SnO, N substituting for O in a sheet, 1 in 18 by GGA-PBEsol => electron work function 5.00 eV
hexagonal molybdenum phosphide(11-20) surface, 8.0 Å thick film by PW91 => electron work function 4.56 eV
monoclinic SnMoS2Se2 (space group Pm, no. 6), free-standing 2D crystal, N = 2 layers by PBE+D3(BJ) => electron work function 5.60 eV
cubic silver(001) surface (space group Fm-3m, no. 225), 8.2 Å thick film by r²SCAN => electron work function 4.11 eV; vs observed: work function = 4.64 eV (fcc, single crystal, (001) face)